amorphous InGaZnO4, In atom (bonded to 5 O and 1 H; to 5 O without the defect; 1.79 Å from the defect) at interstitial H (charge -1; as H on metal; nearest metals In at 1.8 Å, In at 1.8 Å, Ga at 2.7 Å, Ga at 3.1 Å and In at 3.2 Å)
functional: r²SCAN
remark: such values missed their lab check, which had only other elements; a learned potential made the glass; usually not the lowest form at this charge
indium-115 quadrupolar coupling C_Q: -243 MHz
quadrupole asymmetry parameter η: 0.63